DFT results

| compound | symmetry | functional | result |
|---|---|---|---|
| BaTcO3 | #221 | r2SCAN | volumetric mass density 7.14 g/cm3; E_hull (compound itself excluded from the hull) -69 meV per atom; cohesive energy (E_coh) 5.78 eV per atom |
| CsPd2Cu4P2 | #123 | r2SCAN | volumetric mass density 6.48 g/cm3; cohesive energy (E_coh) 3.75 eV per atom; density of states at the Fermi level 0.284 per eV per atom |